Computed values

Calculations on the reaction Si2H6(g) → SiH3* + SiH3* (dissociative adsorption; SiH3 goes to the Ge atom and SiH3 to the Si atom) at two bonded surface atoms (bare Si and bare Ge) on H-covered Si(110) surface, apart from the reacting sites (lateral cell area of 1.25 nm²) with transition-state theory on HSE06-D3(BJ)//r2SCAN+rVV10 with a ωB97M-V cluster correction (remark: r2SCAN+rVV10 missed its lab check on barriers) yield a lg(r/s⁻¹) per free surface site, gas → TS, 1 Torr, 400 °C of -0.3, a lg(r/s⁻¹) per free surface site, gas → TS, 1 Torr, 600 °C of 0.1, a lg(r/s⁻¹) per free surface site, gas → TS, 1 Torr, 800 °C of 0.4, a lg(r/s⁻¹) per free surface site, gas → TS, 1 Torr, 1000 °C of 0.7, a log10(k/s⁻¹) from the adsorbed state at 400 °C of 6.9 and a log10(k/s⁻¹) from the adsorbed state at 600 °C of 8.0.
Calculations on Rh on Ge's site in α-GeTe (R3m) (in the growth that favours it most, with chemical potentials relative to the elements of -1.58 eV for Rh and -0.08 eV for Ge) with r2SCAN+rVV10 with HSE06 band edges (remark: not checked against measurements) yield an E_f(q = -2, E_F = E_VBM) of 2.51 eV and an E_f(q = -3, E_F = E_VBM) of 2.69 eV.
With a mean-field microkinetic model on rev-vdW-DF2 (worse than guessing on published processes), we obtain for thermal ALD growth of IrAl (IrH(PF3)4 → Al(N(CH3)2)3 → H2) on IrAl(110) with mixed Al/Ir termination (doses: 10 Pa for 2 s then 100 Pa for 10 s then 100 Pa for 10 s, with 5 s purges) (remark: this model missed its lab check; growth from the precursor alone may be false; the cycles deposit an excess of the co-reactant's metal, with solid AlP favoured) a net Al deposition per ALD cycle at 400 °C of 3.0 atoms/nm² and a net Ir deposition per ALD cycle at 400 °C of 0.00 atoms/nm².
With transition-state theory on r2SCAN+rVV10 (no better than guessing on published processes), we obtain for the initial uptake of tetraisopropoxohafnium after the inhibitor aniline (100 Pa; a full layer wherever it stays) on clean Cu(111) vs. amorphous SiO2 with 4.1 OH/nm² (under 10 Pa of precursor) (remark: this method missed its lab check on sticking probabilities; first steps on ideal surfaces, not a film's selectivity; one patch of a glass that a learned potential made; the limits are for a further step that takes 1 s or no time; the slab has a lower form; this approach missed its lab check on selectivity; uptake on Cu(111) is rough) a lower bound on log10 of the ratio of uptake rates, Cu(111) to SiO2, at 150 °C of -30.9, a lower bound on log10 of the ratio of uptake rates, Cu(111) to SiO2, at 250 °C of -26.5, a maximum log10 ratio of uptake rates, Cu(111) over SiO2, at 150 °C (upper bound) of -25.9 and a maximum log10 ratio of uptake rates, Cu(111) over SiO2, at 250 °C (upper bound) of -22.5.
With DD-PBE0, we obtain for interstitial H in amorphous Ga-Zn oxide (Ga:Zn = 5:1) (174-atom sample no. 3, Fermi level at the conduction band minimum, against ½H2) (remark: a learned potential made the glass; not checked against measurements; includes a lasting rearrangement of the glass) a formation energy of a hydroxyl with two nearby trapped electrons at the most stable site in charge state -1 of -0.33 eV.
Calculations on Cu(Ga) in zinc-blende gallium phosphide (ground-state structure at each charge state q) with DFT-HSE06 (remark: not checked against measurements) yield an Ω_rel at q = 0 of -4.5 Å³, a (dE_f/dε_∥)_min over orientations, (001) biaxial strain, tension positive, q = 0 of -5 meV/%, a largest (most positive or least negative) strain derivative of the formation energy among defect orientations, (001) biaxial tension, q = 0 of 44 meV/%, a lowest slope of formation energy vs. tensile strain among defect orientations, uniaxial stress along [110], charge 0 of -37 meV/% and a strain derivative of the defect formation energy for uniaxial stress along [110] (tensile strain positive), charge state 0, maximum over defect orientations of 32 meV/%.
Calculations on the etch step (*O)Si(CH3)3 + HF(g) + HF(g) → *OH + HF(g) + SiF(CH3)3(g) (HF breaking the last Si-O back bond, with a second HF as the proton's relay) on TMS-capped α-cristobalite SiO2(101) (2.4 OTMS/nm², 2.4 OH/nm²) (A = 1.63 nm² per surface cell) with HSE06-D3(BJ)//r2SCAN+rVV10 (remark: r2SCAN+rVV10 missed its lab check on barriers; a higher saddle may lie on the way) yield an intrinsic barrier from the adsorbed state of 1.58 eV, an energy of the transition state relative to the isolated reactants of 0.36 eV and a reverse barrier from the adsorbed products of 1.49 eV.
Calculations on zinc-doped wurtzite BeO (8.33% of cation sites) (unstressed single-domain crystal, disorder represented by a single Be44Zn4O48 quasirandom cell) with DFT-HSE06 (remark: not checked against measurements) yield a 33 component of the piezoelectric strain tensor d of 1.1 pm/V, a 31 component of the piezoelectric strain tensor d of -0.6 pm/V, a 15 component of the piezoelectric strain tensor d of -0.5 pm/V and an effective piezoelectric coefficient d33,f of a clamped film along c of 0.81 pm/V.
Calculations on one nitrogen atom captured by a single vacancy in Mo (molybdenum) (Im-3m) (N in 5-fold Mo coordination) with PBEsol on rescaled r2SCAN geometries (remark: not checked against measurements) yield a ZPE-uncorrected E_bind(N_i–vacancy) with attraction taken as positive of 1.94 eV and an energy released when the vacancy captures an interstitial N atom (positive if exothermic, with r²SCAN zero-point correction) of 1.94 eV.
Calculations on a Ga atom (bonded to 5 O at 1.90 to 2.17 Å) in low-density non-crystalline InGaZnO4 (mass density 4.75 g/cm³) (non-defective cell, melt-quench realization 5) with LAK on r2SCAN geometries (remark: such values missed their lab check; a learned potential made the glass) yield a ⁷¹Ga NMR quadrupolar coupling parameter C_Q of -15.8 MHz.
With HSE06 ΔSCF on r2SCAN geometries, we obtain for an In atom (with a share of the trapped electrons; neighbours O at 2.17, 2.20, 2.23, 2.27 and 2.57 Å; nearest metal Ga at 2.82 Å; 1.77 Å from the defect) at an O vacancy (charge 0; the missing O was bonded to 1 In, 1 Ga and 1 Zn; nearest metals Ga at 1.4 Å, In at 1.8 Å, Zn at 2.5 Å, In at 3.5 Å and In at 3.5 Å) in amorphous InGaZnO_x (In/Ga/Zn molar ratio 1/1/4) (remark: not checked against measurements; a learned potential made the glass) a ΔBE(In 3d) relative to the In mean in the defect-free film of -0.32 eV.
Calculations on N bound to the Ta vacancy in TaC (tantalum carbide) (Fm-3m) (N with 5 Ta in its coordination shell, host C pushed out of the lattice sites, energy to create the vacancy included, N supplied by N2 gas, Ta removed to a pure Ta reservoir) with DFT-r2SCAN (remark: not checked against measurements) yield a dissolution energy neglecting zero-point vibrations of 4.60 eV and a heat of solution with zero-point correction of 4.61 eV.
Calculations on gaseous TiI2⁺ (doublet, cation of: titanium diiodide) with ωB97X-D3(BJ) yield a harm. freq. (mode 1/3, ascending) of 48 cm-1, a harm. freq. (mode 2/3, ascending) of 307 cm-1 and a harm. freq. (mode 3/3, ascending) of 399 cm-1.
Calculations on a pair of neutral Na and Ba atoms in vacuum (lowest-energy state found, separate α and β spatial orbitals) with scalar-relativistic LDA (remark: unlike r2SCAN's) yield a N↑ − N↓ at 0.5 Å separation of 3 and a N↑ − N↓ at 0.9 Å separation of 1.
With RPBE-D3//r2SCAN+rVV10, we obtain for NMe2Pr adsorbed on hydroxylated α-Al2O3(0001), with 15.3 bridging OH per nm² (associative (non-dissociative) adsorption at 0.73 nm⁻²) (remark: not checked against measurements) an adsorption energy, defined as E(adsorbate/surface) − E(surface) − E(free adsorbate) of -0.84 eV.
With r2SCAN + one-dimensional multiphonon theory with HSE06 coupling, we obtain for P on O's site in monoclinic HfO2 (P21/c) (on the O site with 3 Hf neighbours at a mean 2.08 Å, net spin 0 μB at charge +5 and 1 μB at charge +4, in a metastable form at charge +4) (remark: it has rearranged away from the named sites; one charge is never the lowest (negative U); other routes probably dominate; such values missed their lab check badly, and real capture can be far faster) an electron trapping cross-section at 300 K, direct multiphonon mechanism, trap charge +5 before capture of 4.6e-17 cm².
Calculations on (cyclopentadienyl)trimethoxohafnium adsorbed on amorphous Si3N4 surface with 4.3 NH2 nm⁻² and 4.3 NH nm⁻² (slab cell with a surface area of 1.16 nm²) with transition-state theory on ωB97M-V//r2SCAN+rVV10 (remark: not checked against measurements; one patch of a glass that a learned potential made; the slab has a lower form) yield an Arrhenius activation energy E_a,des for desorption of the intact molecule, T = 250 °C of 1.33 eV, a log10 k_des (k_des in s⁻¹) for desorption of the intact molecule at 150 °C of 6.7, a log10 k_des (k_des in s⁻¹) for desorption of the intact molecule at 250 °C of 9.8 and a log10 k_des (k_des in s⁻¹) for desorption of the intact molecule at 350 °C of 11.8.
Calculations on Si-N hydrolysis of Si(OSiH3)2(NH2)-NHSiH3 (SiON cluster model) by H2O(l) (+3 explicit H2O, pure H2O, associative) with r2SCAN-D4/SMD//B3LYP-D4 (remark: this method missed its lab check) yield a G_rel of the reactant complex (RC) at 25 °C, with the infinitely separated reactants set to zero of 13.2 kJ mol⁻¹, a Gibbs free energy of the first transition state (Si-O bond formation and 3 H transfers) relative to the separated reactants at 25 °C of 66.7 kJ mol⁻¹, a Gibbs free energy of the first intermediate (adduct) relative to the separated reactants at 25 °C of -10.6 kJ mol⁻¹, a ΔG(separated reactants → TS2) at 25 °C with 2 H transfers in TS2 of 30.8 kJ mol⁻¹, a Gibbs energy ΔG of the 2nd intermediate (addition complex) relative to the infinitely separated reactants at 25 °C of 8.8 kJ mol⁻¹ and a Gibbs free energy of the product complex relative to the separated reactants at 25 °C of -41.9 kJ mol⁻¹.
Calculations on the gas-phase protolysis SiCl(CH3)3 + CH3OH → SiCl(CH3)2(OCH3) + CH4 with ωB97X-D3(BJ) yield a molar activation entropy from infinitely separated reactants along the singlet reaction path at 1 bar and 298 K of -159.0 J/(mol K) and a ΔE_ZPE (singlet TS minus separated reactants) of -3.3 kJ mol⁻¹.
With r2SCAN+rVV10, we obtain for the reaction H2(g) + CH3* → H* + CH4(g) (exchange with a surface group; the molecule's H atom bonds to the surface group's C atom, and the rest of the molecule stays on the surface) at a surface Ga atom on GaN(0001) with H background coverage around the reaction site (H coverage of 3/4 monolayer, adjacent Ga-H group, surface supercell of 1.05 nm²) a QTAIM (Bader) charge of the reacting Ga atom at the transition state of 1.61 e and a QTAIM (Bader) charge of the reacting C atom at the transition state of -0.48 e.
Calculations on the reaction HfCpCl3 → C5H4Cl3Hf* + H* (by C-H scission; HfCpCl3 = trichloro(cyclopentadienyl)hafnium) on clean (110) facet of W (slab cell with a surface area of 1.13 nm²) with rev-vdW-DF2//r2SCAN+rVV10 (remark: not checked against measurements) yield a reaction energy before product desorption, relative to the separated reactants of -3.53 eV.
Calculations on an O vacancy with added NH near the a-Al2O3/a-InGaZnO4 interface (at a depth of 2.4 Å in amorphous InGaZnO4 from interface 1) with TASK (remark: one site in one model; shallow levels aren't counted) yield a thermodynamically stable charge state with E_F at the valence band maximum of amorphous InGaZnO4 of 2 e and an equilibrium charge state at E_F = E_C in a-InGaZnO4 of 0.00 e.
With optB88-vdW//rev-vdW-DF2, we obtain for an adlayer of atomic B on Ir(211) (1.09 nm² cell) an E_f per adsorbate at 0.9 nm⁻² (average, referenced to BH3(g) and H2(g)) of -1.98 eV, an E_f per adsorbate at 3.7 nm⁻² (average, referenced to BH3(g) and H2(g)) of -1.78 eV, an E_f per adsorbate at 5.5 nm⁻² (average, referenced to BH3(g) and H2(g)) of -1.50 eV and an E_f per adsorbate at 23.8 nm⁻² (average, referenced to BH3(g) and H2(g)) of -1.07 eV.
With r2SCAN-D4//PBE0-D3(BJ), we obtain for the gas-phase reaction Cu(Me-amd) → CuH + CH3NC(CH3)NCH2 (Me-amd: N,N'-dimethylacetamidinate) (remark: the same calculation in ωB97M-V missed its lab check on main-group barriers; the saddle lies below the separated products) an enthalpy barrier at 298 K for one step of 18.3 kJ mol⁻¹.